Calculated properties

1. Mg₄CuAl (I422): LDA density of states within about 0.4 eV of the Fermi energy 0.351 states/eV per atom